| formula | system | method | remark | result |
|---|---|---|---|---|
| a-SiO₂ (4.1 OH/nm²) | RuO4 adsorbed on a full inhibitor layer of butylphosphonic acid (bound by BuPO3H2 + OH* → PC4H10O3* + H2O; 3.4 per nm²), less one molecule per cell,, 1.45 nm² of surface per supercell | transition-state theory on HSE06-D3(BJ)//r2SCAN+rVV10 | not checked against measurements; one patch of a glass that a learned potential made; the slab has a lower form; with estimated vibrations | E_a(molecular desorption, 250 °C) in the Arrhenius rate law 0.57 eV; log10 of the rate coefficient for molecular desorption in s⁻¹ at 150 °C 8.5; log10 of the rate coefficient for molecular desorption in s⁻¹ at 250 °C 9.9; log10 of the rate coefficient for molecular desorption in s⁻¹ at 350 °C 10.7 |
| model ruthenium native oxide, disordered RuO₂ on Ru(0001), OH density 3.8 per nm² | bis(ethylcyclopentadienyl)ruthenium adsorbed on a full inhibitor layer of (dimethylamino)trimethylsilane (bound by SiMe3(NMe2) + H* → SiC3H9* + C2H7N; 2.5 per nm²), less one molecule per cell,, 1.57 nm² of surface per supercell | transition-state theory on rev-vdW-DF2//r2SCAN+rVV10 | not checked against measurements; its electronic state is in doubt; one patch of a glass that a learned potential made; with estimated vibrations | E_a(molecular desorption, 250 °C) in the Arrhenius rate law 0.65 eV; log10 of the rate coefficient for molecular desorption in s⁻¹ at 150 °C 10.5; log10 of the rate coefficient for molecular desorption in s⁻¹ at 250 °C 12.0; log10 of the rate coefficient for molecular desorption in s⁻¹ at 350 °C 13.0 |
| amorphous Si₃N₄ surface with 4.3 NH₂ nm⁻² and 4.3 NH nm⁻² | (cyclopentadienyl)tris(dimethylamido)hafnium adsorbed on a full inhibitor layer of butanal (bound by butanal → C4H8O*; 0.9 per nm²), 1.16 nm² of surface per supercell | transition-state theory on HSE06-D3(BJ)//r2SCAN+rVV10 | not checked against measurements; one patch of a glass that a learned potential made; the slab has a lower form; with estimated vibrations | E_a(molecular desorption, 250 °C) in the Arrhenius rate law 1.17 eV; log10 of the rate coefficient for molecular desorption in s⁻¹ at 150 °C 5.2; log10 of the rate coefficient for molecular desorption in s⁻¹ at 250 °C 7.9; log10 of the rate coefficient for molecular desorption in s⁻¹ at 350 °C 9.7 |
| bare molybdenum(110) | H2O adsorbed on a full inhibitor layer of acetic acid (bound by AcOH → C2H3O* + O* + ½ H2; 3.9 per nm²), 1.54 nm² of surface per supercell | transition-state theory on optB88-vdW//r2SCAN+rVV10 | r2SCAN+rVV10 missed its lab check on layers' densities and losses | E_a(molecular desorption, 250 °C) in the Arrhenius rate law 0.38 eV; log10 of the rate coefficient for molecular desorption in s⁻¹ at 150 °C 10.5; log10 of the rate coefficient for molecular desorption in s⁻¹ at 250 °C 11.4; log10 of the rate coefficient for molecular desorption in s⁻¹ at 350 °C 11.9; log10 of the rate coefficient for molecular desorption in s⁻¹ at 450 °C 12.3 |